r2SCAN meta-GGA predicts that orthorhombic As4 Sc3 Ti1 (Cmmm) has a Vzz(Ti) of 0.65 ×10²¹ V/m², an asymmetry parameter of the electric field gradient at Ti of 0.13, a magnitude of the Ti quadrupole coupling constant of 3.88 MHz and a maximum titanium nuclear quadrupole resonance (NQR) frequency of 0.831 MHz.
r2SCAN+U predicts that monoclinic Ca1 Cr1 F1 Mg1 O4 (C2/c) has a Vzz(F) of -3.65 ×10²¹ V/m² and an asymmetry parameter of the electric field gradient at F of 0.50.
r2SCAN+rVV10 gives CsTlIn2I8 (R-3) a Vzz(Cs) of -2.42 ×10²¹ V/m², an asymmetry parameter of the electric field gradient at Cs of 0.00, a magnitude of the Cs quadrupole coupling constant of 0.201 MHz, a maximum cesium nuclear quadrupole resonance (NQR) frequency of 0.043 MHz, a Vzz(Tl) of -0.111 ×10²¹ V/m² and an asymmetry parameter of the electric field gradient at Tl of 0.00.
r2SCAN+rVV10 gives monoclinic P1 Sb1 Sr2 Zn1 (P21/m) a Vzz(Zn) of 11.7 ×10²¹ V/m², an asymmetry parameter of the electric field gradient at Zn of 0.58, a magnitude of the Zn quadrupole coupling constant of 34.7 MHz, a maximum zinc nuclear quadrupole resonance (NQR) frequency of 9.82 MHz, a Vzz(Sb) of 7.19 ×10²¹ V/m² and an asymmetry parameter of the electric field gradient at Sb of 0.71.
r2SCAN+rVV10 predicts that monoclinic C8H8Br2CoN2S2 (C2/c) has a Vzz(N) of -5.30 ×10²¹ V/m², an asymmetry parameter of the electric field gradient at N of 0.39, a magnitude of the N quadrupole coupling constant of 2.62 MHz, a maximum nitrogen nuclear quadrupole resonance (NQR) frequency of 2.22 MHz, a Vzz(Co) of -5.48 ×10²¹ V/m² and an asymmetry parameter of the electric field gradient at Co of 0.89.
r2SCAN meta-GGA predicts that tetragonal Bi1 K1 O4 Ra1 (I4mm) has a Vzz(Bi) of -44.9 ×10²¹ V/m², an asymmetry parameter of the electric field gradient at Bi of 0.00, a magnitude of the Bi quadrupole coupling constant of 458 MHz and a maximum bismuth nuclear quadrupole resonance (NQR) frequency of 76.3 MHz.
r2SCAN meta-GGA gives tetragonal Ag1 B1 O4 Zn2 (I-42m) a Vzz(Ag) of 10.8 ×10²¹ V/m², an asymmetry parameter of the electric field gradient at Ag of 0.00, a Vzz(Zn) of 4.45 ×10²¹ V/m², an asymmetry parameter of the electric field gradient at Zn of 0.00, a magnitude of the Zn quadrupole coupling constant of 13.1 MHz and a maximum zinc nuclear quadrupole resonance (NQR) frequency of 3.94 MHz.
r2SCAN meta-GGA gives orthorhombic Cu2 Ge1 S2 Se2 Zn1 (Fmm2) a Vzz(Cu) of 2.40 ×10²¹ V/m², an asymmetry parameter of the electric field gradient at Cu of 0.26, a magnitude of the Cu quadrupole coupling constant of 12.8 MHz, a maximum copper nuclear quadrupole resonance (NQR) frequency of 6.45 MHz, a Vzz(Zn) of 1.84 ×10²¹ V/m² and an asymmetry parameter of the electric field gradient at Zn of 0.45.
r2SCAN meta-GGA gives cubic Ba4 Bi3 O12 Sr1 (Im-3m) a Vzz(Ba) of 1.56 ×10²¹ V/m², an asymmetry parameter of the electric field gradient at Ba of 0.00, a magnitude of the Ba quadrupole coupling constant of 8.91 MHz, a maximum barium nuclear quadrupole resonance (NQR) frequency of 4.45 MHz, a Vzz(Sr) of 0.00 ×10²¹ V/m² and a Vzz(Bi) of -49.4 ×10²¹ V/m².
r2SCAN meta-GGA predicts that tetragonal Ba4 Ca1 Zn5 (P4/mmm) has a Vzz(Ca) of 3.00 ×10²¹ V/m², an asymmetry parameter of the electric field gradient at Ca of 0.00, a magnitude of the Ca quadrupole coupling constant of 2.96 MHz and a maximum calcium nuclear quadrupole resonance (NQR) frequency of 0.633 MHz.
r2SCAN meta-GGA predicts that cubic Ni16 Si7 Zr6 (Fm-3m) has a Vzz(Zr) of 5.99 ×10²¹ V/m², an asymmetry parameter of the electric field gradient at Zr of 0.00, a magnitude of the Zr quadrupole coupling constant of 25.5 MHz and a maximum zirconium nuclear quadrupole resonance (NQR) frequency of 7.64 MHz.
r2SCAN+rVV10 gives SrYAgSe3 (P21/m) a Vzz(Y) of -1.94 ×10²¹ V/m² and an asymmetry parameter of the electric field gradient at Y of 0.84.
r2SCAN meta-GGA predicts that Sc3Mn4Ge4 (Immm) has a Vzz(Mn) of -2.79 ×10²¹ V/m², an asymmetry parameter of the electric field gradient at Mn of 0.22, a magnitude of the Mn quadrupole coupling constant of 22.3 MHz and a maximum manganese nuclear quadrupole resonance (NQR) frequency of 6.61 MHz.
r2SCAN meta-GGA predicts that orthorhombic Ca1 Cu1 Mg1 (Cmcm) has a Vzz(Ca) of -1.10 ×10²¹ V/m², an asymmetry parameter of the electric field gradient at Ca of 0.77, a magnitude of the Ca quadrupole coupling constant of 1.08 MHz, a maximum calcium nuclear quadrupole resonance (NQR) frequency of 0.218 MHz, a Vzz(Mg) of 1.50 ×10²¹ V/m² and an asymmetry parameter of the electric field gradient at Mg of 0.09.
r2SCAN meta-GGA gives BaSi2O4(OH)2·2H2O (P21/c) a Vzz(Ba) of 5.75 ×10²¹ V/m², an asymmetry parameter of the electric field gradient at Ba of 0.37, a magnitude of the Ba quadrupole coupling constant of 32.8 MHz and a maximum barium nuclear quadrupole resonance (NQR) frequency of 16.8 MHz.
r2SCAN meta-GGA gives tetragonal Ir9 Mn2 Ni1 (P4/mmm) a Vzz(Mn) of -0.93 ×10²¹ V/m², an asymmetry parameter of the electric field gradient at Mn of 0.00, a magnitude of the Mn quadrupole coupling constant of 7.43 MHz, a maximum manganese nuclear quadrupole resonance (NQR) frequency of 2.23 MHz, a Vzz(Ni) of 0.92 ×10²¹ V/m² and an asymmetry parameter of the electric field gradient at Ni of 0.00.
r2SCAN meta-GGA gives La3FeWO6S3 (P63/m) a Vzz(S) of -5.03 ×10²¹ V/m², an asymmetry parameter of the electric field gradient at S of 0.96, a magnitude of the S quadrupole coupling constant of 8.44 MHz and a maximum sulfur nuclear quadrupole resonance (NQR) frequency of 4.83 MHz.
r2SCAN+rVV10 predicts that orthorhombic P1 Y3 (Pnma) has a Vzz(P) of -2.19 ×10²¹ V/m² and an asymmetry parameter of the electric field gradient at P of 0.24.
r2SCAN meta-GGA predicts that hexagonal Mg4 Ru1 Y9 (P63/mmc) has a Vzz(Ru) of 10.6 ×10²¹ V/m², an asymmetry parameter of the electric field gradient at Ru of 0.00, a magnitude of the Ru quadrupole coupling constant of 118 MHz and a maximum ruthenium nuclear quadrupole resonance (NQR) frequency of 35.4 MHz.
r2SCAN+rVV10 gives CsPdPS4 (I4/mcm) a Vzz(Cs) of 7.26 ×10²¹ V/m², an asymmetry parameter of the electric field gradient at Cs of 0.00, a magnitude of the Cs quadrupole coupling constant of 0.602 MHz, a maximum cesium nuclear quadrupole resonance (NQR) frequency of 0.129 MHz, a Vzz(P) of -1.39 ×10²¹ V/m² and an asymmetry parameter of the electric field gradient at P of 0.00.
r2SCAN+rVV10 gives Sr3GaP3 (Cmce) a Vzz(Ga) of 2.35 ×10²¹ V/m², an asymmetry parameter of the electric field gradient at Ga of 0.98, a magnitude of the Ga quadrupole coupling constant of 9.71 MHz and a maximum gallium nuclear quadrupole resonance (NQR) frequency of 5.58 MHz.
r2SCAN+rVV10 predicts that TlCaAsI6 (P312) has a Vzz(Tl) of -1.30 ×10²¹ V/m², an asymmetry parameter of the electric field gradient at Tl of 0.00, a Vzz(Ca) of 0.46 ×10²¹ V/m², an asymmetry parameter of the electric field gradient at Ca of 0.00, a magnitude of the Ca quadrupole coupling constant of 0.455 MHz and a maximum calcium nuclear quadrupole resonance (NQR) frequency of 0.097 MHz.
r2SCAN+rVV10 gives monoclinic C14H12Br2O6Zn (C2/c) a Vzz(Zn) of 7.66 ×10²¹ V/m², an asymmetry parameter of the electric field gradient at Zn of 0.10, a magnitude of the Zn quadrupole coupling constant of 22.6 MHz, a maximum zinc nuclear quadrupole resonance (NQR) frequency of 6.76 MHz, a Vzz(Br) of 73.2 ×10²¹ V/m² and an asymmetry parameter of the electric field gradient at Br of 0.11.
r2SCAN+rVV10 gives monoclinic Ba1 Bi1 Li1 Se3 (P21/m) a Vzz(Li) of 0.033 ×10²¹ V/m², an asymmetry parameter of the electric field gradient at Li of 0.52, a magnitude of the Li quadrupole coupling constant of 0.032 MHz, a maximum lithium nuclear quadrupole resonance (NQR) frequency of 0.017 MHz, a Vzz(Ba) of 4.30 ×10²¹ V/m² and an asymmetry parameter of the electric field gradient at Ba of 0.93.